{"formula": "RuAl (ruthenium aluminide)", "sg": "Pm-3m", "case": "free-standing (100) nanofilm (thickness 0.75 nm), 5 atomic layers, both faces Al-terminated, with 5.6 N atoms/nm² adsorbed in an ordered layer on the top face, 300 K, current along [011]", "xc": "DFT (r2SCAN)", "remark": "not checked against measurements; the adsorbed layer is unstable against desorbing as molecules", "conductance per unit width in the ballistic limit [G₀/nm]": 6.96, "specific ballistic conductance G_b/A [×10¹⁵ S/m²]": 0.724, "Sharvin conductance per unit area relative to the bulk value": 0.532, "σ/σ_bulk in the constant relaxation time approximation with τ = τ_bulk": 0.539, "ballistic conductance normalised by that of the bare film for the same transport direction": 1.52}
{"formula": "MoP (molybdenum phosphide)", "sg": "P-6m2", "case": "free-standing (0001) nanofilm (thickness 0.8 nm), 5 atomic layers, both faces P-terminated, 300 K, current along [1-100]", "xc": "PBEsol + non-self-consistent spin-orbit coupling on rescaled r²SCAN geometries", "remark": "not checked against measurements", "width-normalized ballistic conductance at ΔE_F = -0.2 eV [G₀/nm]": 10.2, "width-normalized ballistic conductance at ΔE_F = -0.1 eV [G₀/nm]": 9.93, "width-normalized ballistic conductance at ΔE_F = +0.1 eV [G₀/nm]": 5.65, "width-normalized ballistic conductance at ΔE_F = +0.2 eV [G₀/nm]": 3.73}
{"formula": "IrAl", "sg": "Pm-3m", "case": "free-standing (111) nanofilm (thickness 3.03 nm), 35 atomic layers, both faces Al-terminated, 300 K, current along [10-1]", "xc": "RPBE on rescaled r²SCAN geometries", "remark": "not checked against measurements", "conductance per unit width in the ballistic limit [G₀/nm]": 11.6, "specific ballistic conductance G_b/A [×10¹⁵ S/m²]": 0.294, "Sharvin conductance per unit area relative to the bulk value": 0.916, "σ/σ_bulk in the constant relaxation time approximation with τ = τ_bulk": 0.742}
{"formula": "IrSi", "sg": "Pnma", "case": "free-standing 0.83 nm thick (100) film, 9 atomic layers, both faces Si-terminated and cut 1.00 Å above the next Ir layer, 300 K, current along [001]", "xc": "PBEsol + non-self-consistent spin-orbit coupling on rescaled r²SCAN geometries", "remark": "not checked against measurements", "width-normalized ballistic conductance at ΔE_F = -0.2 eV [G₀/nm]": 5.55, "width-normalized ballistic conductance at ΔE_F = -0.1 eV [G₀/nm]": 6.08, "width-normalized ballistic conductance at ΔE_F = +0.1 eV [G₀/nm]": 5.93, "width-normalized ballistic conductance at ΔE_F = +0.2 eV [G₀/nm]": 5.80}
{"formula": "Os (osmium)", "sg": "P6_3/mmc", "case": "free-standing (0001) nanofilm (thickness 0.86 nm), 4 atomic layers, 300 K, current along [11-20]", "xc": "DFT (r2SCAN)", "remark": "not checked against measurements", "width-normalized ballistic conductance at ΔE_F = -0.2 eV [G₀/nm]": 16.9, "width-normalized ballistic conductance at ΔE_F = -0.1 eV [G₀/nm]": 16.2, "width-normalized ballistic conductance at ΔE_F = +0.1 eV [G₀/nm]": 16.4, "width-normalized ballistic conductance at ΔE_F = +0.2 eV [G₀/nm]": 18.0}
{"formula": "NiAl (nickel monoaluminide)", "sg": "Pm-3m", "case": "free-standing (110) nanofilm (thickness 4.05 nm), 20 atomic layers, 300 K, current along [001]", "xc": "RPBE on rescaled r²SCAN geometries", "remark": "not checked against measurements", "conductance per unit width in the ballistic limit [G₀/nm]": 47.9, "specific ballistic conductance G_b/A [×10¹⁵ S/m²]": 0.901, "Sharvin conductance per unit area relative to the bulk value": 0.933, "σ/σ_bulk in the constant relaxation time approximation with τ = τ_bulk": 0.822}
{"formula": "Ir (iridium)", "sg": "Fm-3m", "case": "free-standing (111) nanofilm (thickness 1.78 nm), 8 atomic layers, with 7.8 O atoms/nm² adsorbed in an ordered layer on the top face, 300 K, current along [1-21]", "xc": "RPBE on rescaled r²SCAN geometries", "remark": "not checked against measurements", "width-normalized ballistic conductance at ΔE_F = -0.2 eV [G₀/nm]": 33.6, "width-normalized ballistic conductance at ΔE_F = -0.1 eV [G₀/nm]": 33.1, "width-normalized ballistic conductance at ΔE_F = +0.1 eV [G₀/nm]": 32.8, "width-normalized ballistic conductance at ΔE_F = +0.2 eV [G₀/nm]": 32.9}
{"formula": "Al3Sc (scandium trialuminide)", "sg": "Pm-3m", "case": "free-standing (100) nanofilm (thickness 1.02 nm), 5 atomic layers, both faces Al-terminated, 300 K, current along [010]", "xc": "RPBE on rescaled r²SCAN geometries", "remark": "not checked against measurements", "width-normalized ballistic conductance at ΔE_F = -0.2 eV [G₀/nm]": 7.44, "width-normalized ballistic conductance at ΔE_F = -0.1 eV [G₀/nm]": 6.51, "width-normalized ballistic conductance at ΔE_F = +0.1 eV [G₀/nm]": 8.28, "width-normalized ballistic conductance at ΔE_F = +0.2 eV [G₀/nm]": 8.61}
{"formula": "Nb (niobium metal)", "sg": "Im-3m", "case": "free-standing (100) nanofilm (thickness 1.16 nm), 7 atomic layers, 300 K, current along [011]", "xc": "DFT (r2SCAN)", "remark": "not checked against measurements", "width-normalized ballistic conductance at ΔE_F = -0.2 eV [G₀/nm]": 17.6, "width-normalized ballistic conductance at ΔE_F = -0.1 eV [G₀/nm]": 18.5, "width-normalized ballistic conductance at ΔE_F = +0.1 eV [G₀/nm]": 14.2, "width-normalized ballistic conductance at ΔE_F = +0.2 eV [G₀/nm]": 13.4}
{"formula": "CoSi2 (cobalt disilicide)", "sg": "Fm-3m", "case": "free-standing (111) nanofilm (thickness 1.84 nm), 18 atomic layers, both faces Si-terminated and cut 0.77 Å above the next Co layer, with 8.2 N atoms/nm² adsorbed in an ordered layer on the top face, 300 K, current along [10-1]", "xc": "RPBE on rescaled r²SCAN geometries", "remark": "not checked against measurements", "width-normalized ballistic conductance at ΔE_F = -0.2 eV [G₀/nm]": 16.7, "width-normalized ballistic conductance at ΔE_F = -0.1 eV [G₀/nm]": 15.3, "width-normalized ballistic conductance at ΔE_F = +0.1 eV [G₀/nm]": 14.4, "width-normalized ballistic conductance at ΔE_F = +0.2 eV [G₀/nm]": 13.4}
{"formula": "TiAl (titanium aluminide)", "sg": "P4/mmm", "case": "free-standing (001) nanofilm (thickness 1.02 nm), indices of the four-atom cell, 5 atomic layers, both faces Al-terminated, 300 K, current along [1-10]", "xc": "RPBE on rescaled r²SCAN geometries", "remark": "not checked against measurements", "conductance per unit width in the ballistic limit [G₀/nm]": 8.88, "specific ballistic conductance G_b/A [×10¹⁵ S/m²]": 0.670, "Sharvin conductance per unit area relative to the bulk value": 0.795, "σ/σ_bulk in the constant relaxation time approximation with τ = τ_bulk": 0.659}
{"formula": "CoAl", "sg": "Pm-3m", "case": "free-standing 1.2 nm thick (110) film, 6 atomic layers, with 8.9 Cl atoms/nm² adsorbed in an ordered layer on the top face, 300 K, current along [1-10]", "xc": "r²SCAN on rescaled PBEsol geometries", "remark": "not checked against measurements; the adsorbed atoms are so close that they probably repel and overlap", "width-normalized ballistic conductance at ΔE_F = -0.2 eV [G₀/nm]": 6.36, "width-normalized ballistic conductance at ΔE_F = -0.1 eV [G₀/nm]": 5.76, "width-normalized ballistic conductance at ΔE_F = +0.1 eV [G₀/nm]": 4.38, "width-normalized ballistic conductance at ΔE_F = +0.2 eV [G₀/nm]": 4.55}
{"formula": "RhAl (rhodium aluminide)", "sg": "Pm-3m", "case": "free-standing (110) nanofilm (thickness 0.63 nm), 3 atomic layers, with 8 Cl atoms/nm² adsorbed in an ordered layer on the top face, 300 K, current along [001]", "xc": "DFT (r2SCAN)", "remark": "not checked against measurements; the adsorbed atoms are so close that they probably repel and overlap", "width-normalized ballistic conductance at ΔE_F = -0.2 eV [G₀/nm]": 5.43, "width-normalized ballistic conductance at ΔE_F = -0.1 eV [G₀/nm]": 5.52, "width-normalized ballistic conductance at ΔE_F = +0.1 eV [G₀/nm]": 5.87, "width-normalized ballistic conductance at ΔE_F = +0.2 eV [G₀/nm]": 5.89}
{"formula": "Au", "sg": "Fm-3m", "case": "free-standing 0.73 nm thick (110) film, 5 atomic layers, 300 K, current along [1-10]", "xc": "PBEsol on rescaled r²SCAN geometries", "remark": "not checked against measurements", "width-normalized ballistic conductance at ΔE_F = -0.2 eV [G₀/nm]": 8.93, "width-normalized ballistic conductance at ΔE_F = -0.1 eV [G₀/nm]": 9.06, "width-normalized ballistic conductance at ΔE_F = +0.1 eV [G₀/nm]": 9.17, "width-normalized ballistic conductance at ΔE_F = +0.2 eV [G₀/nm]": 9.13}
{"formula": "NiSi2", "sg": "Fm-3m", "case": "free-standing 2.87 nm thick (100) film, 21 atomic layers, both faces Si-terminated, 300 K, current along [001]", "xc": "PBEsol on rescaled r²SCAN geometries", "remark": "not checked against measurements", "conductance per unit width in the ballistic limit [G₀/nm]": 21.9, "specific ballistic conductance G_b/A [×10¹⁵ S/m²]": 0.591, "Sharvin conductance per unit area relative to the bulk value": 1.07, "σ/σ_bulk in the constant relaxation time approximation with τ = τ_bulk": 0.988}
{"formula": "Mo (molybdenum)", "sg": "Im-3m", "case": "free-standing (110) nanofilm (thickness 2.23 nm), 10 atomic layers, 300 K, current along [1-1-1]", "xc": "DFT (r2SCAN)", "remark": "not checked against measurements", "conductance per unit width in the ballistic limit [G₀/nm]": 35.7, "specific ballistic conductance G_b/A [×10¹⁵ S/m²]": 1.24, "Sharvin conductance per unit area relative to the bulk value": 1.03, "σ/σ_bulk in the constant relaxation time approximation with τ = τ_bulk": 0.894}
{"formula": "Ru (ruthenium metal)", "sg": "P6_3/mmc", "case": "free-standing (11-20) nanofilm (thickness 0.95 nm), 7 atomic layers, 300 K, current along [1-100]", "xc": "RPBE on rescaled r²SCAN geometries", "remark": "not checked against measurements; functionals differ widely on its moments", "conductance per unit width in the ballistic limit [G₀/nm]": 9.55, "specific ballistic conductance G_b/A [×10¹⁵ S/m²]": 0.773, "Sharvin conductance per unit area relative to the bulk value": 0.559, "σ/σ_bulk in the constant relaxation time approximation with τ = τ_bulk": 0.219, "ratio of majority-spin to total ballistic conductance [%]": 49}
{"formula": "MoSi2", "sg": "I4/mmm", "case": "free-standing 0.59 nm thick (101) film, 6 atomic layers, both faces Si-terminated and cut 0.99 Å above the next Mo layer, with 7.4 Cl atoms/nm² adsorbed in an ordered layer on the top face, 300 K, current along [010]", "xc": "RPBE on rescaled r²SCAN geometries", "remark": "not checked against measurements; the adsorbed atoms are so close that they probably repel and overlap", "conductance per unit width in the ballistic limit [G₀/nm]": 2.93, "specific ballistic conductance G_b/A [×10¹⁵ S/m²]": 0.380, "Sharvin conductance per unit area relative to the bulk value": 3.41, "σ/σ_bulk in the constant relaxation time approximation with τ = τ_bulk": 2.51, "ballistic conductance normalised by that of the bare film for the same transport direction": 0.593}
{"formula": "TiSi2 (titanium disilicide)", "sg": "Fddd", "case": "free-standing (001) nanofilm (thickness 0.64 nm), with a the shortest axis and c the longest, 3 atomic layers, with 5.1 N atoms/nm² adsorbed in an ordered layer on the top face, 300 K, current along [1-10]", "xc": "RPBE on rescaled r²SCAN geometries", "remark": "not checked against measurements", "conductance per unit width in the ballistic limit [G₀/nm]": 2.37, "specific ballistic conductance G_b/A [×10¹⁵ S/m²]": 0.284, "Sharvin conductance per unit area relative to the bulk value": 0.464, "σ/σ_bulk in the constant relaxation time approximation with τ = τ_bulk": 0.215, "ballistic conductance normalised by that of the bare film for the same transport direction": 0.538}
{"formula": "NiSi (nickel monosilicide)", "sg": "Pnma", "case": "free-standing (001) nanofilm (thickness 0.84 nm), 12 atomic layers, both faces Si-terminated and cut 0.59 Å above the next Ni layer, with 5.9 N atoms/nm² adsorbed in an ordered layer on the top face, 300 K, current along [010]", "xc": "DFT (r2SCAN)", "remark": "not checked against measurements", "conductance per unit width in the ballistic limit [G₀/nm]": 7.07, "specific ballistic conductance G_b/A [×10¹⁵ S/m²]": 0.656, "Sharvin conductance per unit area relative to the bulk value": 1.16, "σ/σ_bulk in the constant relaxation time approximation with τ = τ_bulk": 0.886}
{"formula": "TaAs (tantalum arsenide)", "sg": "I4_1md", "case": "free-standing (112) nanofilm (thickness 1.8 nm), 16 atomic layers, unlike faces with the top one Ta-terminated, 300 K, current along [1-10]", "xc": "DFT (r2SCAN)", "remark": "not checked against measurements; magnetic here, unlike the bulk, perhaps spuriously; functionals differ widely on its moments; very sensitive to the Fermi level", "width-normalized ballistic conductance at ΔE_F = -0.2 eV [G₀/nm]": 2.87, "width-normalized ballistic conductance at ΔE_F = -0.1 eV [G₀/nm]": 1.68, "width-normalized ballistic conductance at ΔE_F = +0.1 eV [G₀/nm]": 3.19, "width-normalized ballistic conductance at ΔE_F = +0.2 eV [G₀/nm]": 3.59}
{"formula": "CoSi (cobalt monosilicide)", "sg": "P2_13", "case": "free-standing (100) nanofilm (thickness 0.22 nm), 4 atomic layers, both faces Co/Si-terminated and cut 0.87 Å above the next Co/Si layer, 300 K, current along the more conductive in-plane <100> axis", "xc": "DFT (r2SCAN)", "remark": "not checked against measurements; the relaxation wasn't fully converged; magnetic here, unlike the bulk, perhaps spuriously; functionals differ widely on its moments", "conductance per unit width in the ballistic limit [G₀/nm]": 3.98, "specific ballistic conductance G_b/A [×10¹⁵ S/m²]": 1.41, "Sharvin conductance per unit area relative to the bulk value": 21.4, "σ/σ_bulk in the constant relaxation time approximation with τ = τ_bulk": 80.9, "ratio of majority-spin to total ballistic conductance [%]": 52}
{"formula": "Cu (copper)", "sg": "Fm-3m", "case": "free-standing (110) nanofilm (thickness 0.76 nm), 6 atomic layers, with 5.5 N atoms/nm² adsorbed in an ordered layer on the top face, 300 K, current along [001]", "xc": "DFT (r2SCAN)", "remark": "not checked against measurements; the adsorbed layer is unstable against desorbing as molecules", "width-normalized ballistic conductance at ΔE_F = -0.2 eV [G₀/nm]": 6.12, "width-normalized ballistic conductance at ΔE_F = -0.1 eV [G₀/nm]": 5.64, "width-normalized ballistic conductance at ΔE_F = +0.1 eV [G₀/nm]": 4.99, "width-normalized ballistic conductance at ΔE_F = +0.2 eV [G₀/nm]": 5.81}
{"formula": "Mo2N (dimolybdenum nitride)", "sg": "I4_1/amd", "case": "free-standing (101) nanofilm (thickness 0.75 nm), 12 atomic layers, both faces Mo-terminated and cut 0.94 Å above the next Mo/N layer, 300 K, current along [010]", "xc": "RPBE on rescaled r²SCAN geometries", "remark": "not checked against measurements", "conductance per unit width in the ballistic limit [G₀/nm]": 5.16, "specific ballistic conductance G_b/A [×10¹⁵ S/m²]": 0.529, "Sharvin conductance per unit area relative to the bulk value": 0.573, "σ/σ_bulk in the constant relaxation time approximation with τ = τ_bulk": 0.403}
{"formula": "Ta (tantalum metal)", "sg": "Im-3m", "case": "free-standing (110) nanofilm (thickness 1.4 nm), 6 atomic layers, 300 K, current along [1-1-1]", "xc": "PBEsol on rescaled r²SCAN geometries", "remark": "not checked against measurements", "conductance per unit width in the ballistic limit [G₀/nm]": 24.4, "specific ballistic conductance G_b/A [×10¹⁵ S/m²]": 1.36, "Sharvin conductance per unit area relative to the bulk value": 0.755, "σ/σ_bulk in the constant relaxation time approximation with τ = τ_bulk": 0.591}
{"formula": "Al (aluminum)", "sg": "Fm-3m", "case": "free-standing (111) nanofilm (thickness 1.15 nm), 5 atomic layers, with 7.3 F atoms/nm² adsorbed in an ordered layer on the top face, 300 K, current along [1-21]", "xc": "DFT (r2SCAN)", "remark": "not checked against measurements", "width-normalized ballistic conductance at ΔE_F = -0.2 eV [G₀/nm]": 14.7, "width-normalized ballistic conductance at ΔE_F = -0.1 eV [G₀/nm]": 15.6, "width-normalized ballistic conductance at ΔE_F = +0.1 eV [G₀/nm]": 16.4, "width-normalized ballistic conductance at ΔE_F = +0.2 eV [G₀/nm]": 16.4}
{"formula": "Pd2Si (palladium silicide)", "sg": "P-62m", "case": "free-standing (0001) nanofilm (thickness 0.19 nm), 1 atomic layer, both faces Pd/Si-terminated and cut 1.75 Å above the next Pd/Si layer, 300 K, current along [11-20]", "xc": "DFT (r2SCAN)", "remark": "not checked against measurements", "conductance per unit width in the ballistic limit [G₀/nm]": 3.05, "specific ballistic conductance G_b/A [×10¹⁵ S/m²]": 1.21, "Sharvin conductance per unit area relative to the bulk value": 3.39, "σ/σ_bulk in the constant relaxation time approximation with τ = τ_bulk": 3.75}
{"formula": "Rh (rhodium metal)", "sg": "Fm-3m", "case": "free-standing (110) nanofilm (thickness 0.4 nm), 3 atomic layers, 300 K, current along [1-10]", "xc": "DFT (r2SCAN)", "remark": "not checked against measurements; magnetic here, unlike the bulk, perhaps spuriously; functionals differ widely on its moments", "conductance per unit width in the ballistic limit [G₀/nm]": 10.0, "specific ballistic conductance G_b/A [×10¹⁵ S/m²]": 1.93, "Sharvin conductance per unit area relative to the bulk value": 0.834, "σ/σ_bulk in the constant relaxation time approximation with τ = τ_bulk": 0.707, "ratio of majority-spin to total ballistic conductance [%]": 54}
{"formula": "Ag (elemental silver)", "sg": "Fm-3m", "case": "free-standing (111) nanofilm (thickness 1.42 nm), 6 atomic layers, 300 K, current along [1-21]", "xc": "RPBE on rescaled r²SCAN geometries", "remark": "not checked against measurements", "width-normalized ballistic conductance at ΔE_F = -0.2 eV [G₀/nm]": 15.1, "width-normalized ballistic conductance at ΔE_F = -0.1 eV [G₀/nm]": 15.4, "width-normalized ballistic conductance at ΔE_F = +0.1 eV [G₀/nm]": 15.6, "width-normalized ballistic conductance at ΔE_F = +0.2 eV [G₀/nm]": 15.6}
{"formula": "PtAl", "sg": "P213", "case": "free-standing 0.49 nm thick (100) film, 4 atomic layers, both faces Al/Pt-terminated and cut 0.92 Å above the next Al/Pt layer, 300 K, current along the less conductive in-plane <100> axis", "xc": "RPBE on rescaled r²SCAN geometries", "remark": "not checked against measurements", "width-normalized ballistic conductance at ΔE_F = -0.2 eV [G₀/nm]": 4.55, "width-normalized ballistic conductance at ΔE_F = -0.1 eV [G₀/nm]": 4.96, "width-normalized ballistic conductance at ΔE_F = +0.1 eV [G₀/nm]": 4.16, "width-normalized ballistic conductance at ΔE_F = +0.2 eV [G₀/nm]": 4.25}